Calculated properties

PET-OMat-S (machine-learned potential) gives Ba2NiB6O12 (R-3, #148) a volume per atom of 11.8 Å³/atom.

rSCAN predicts that a sheet of SnGeS2TeSe (+3% uniaxial strain in its plane, at right angles to a shortest lattice vector) has a work function φ of 5.46 eV.

PBE gives TaNbN2 (Imm2, #44) (+1% strain applied along the [001] axis) a longest center-to-vertex distance in the Nb coordination polyhedron of 2.245 Å and an average lateral strain of -0.210 %.

As measured, unstrained WO3 (phase not stated) has a band gap of 2.7 eV (indirect, approximate). HSE06@PBE gives ReO3-type WO3 (under biaxial strain of -0.8% in the (111) plane) a computed E_gap of 2.17 eV.

PET-OMat-S (machine-learned potential) gives HgMg2Se3 (P-3m1, #164) (remark: without LO-TO splitting) a highest optical phonon frequency at Γ of 282 cm^-1.

CHGNet 0.3.0+D3(BJ) (machine-learned potential) predicts that HfZrO4 (P21) (-3.6% biaxial strain in the (001) plane) has a volume per atom of 11.4 Å³/atom.

LDA gives Ga2InN3 (I4/mmm, #139) an E_f of -0.16 eV atom⁻¹.

revPBE gives Ru2Co2Zn2SiGe (P-4m2) (remark: doubtful) a DOS within ~0.2 eV of EF of 0.384 states/eV per atom.

PBE gives Ga2InAsSb2 (Imm2, #44) a volume per atom of 30.0 Å³/atom.

vdW-DF-C09 gives Ti2CoCu (P4/mmm, #123) (remark: doubtful: it includes the strain energy of another functional's geometry) an E_f of -0.24 eV atom⁻¹.

r2SCAN predicts that α-CoSO4 has a longest center-to-vertex distance in the S coordination polyhedron of 1.496 Å.

PBEsol predicts that wadsleyite (Mg2SiO4) (Imma, #74) (+0.5% strain applied along the [001] axis) has a longest center-to-vertex distance in the Mg coordination polyhedron of 2.134 Å and an average lateral strain of -0.118 %.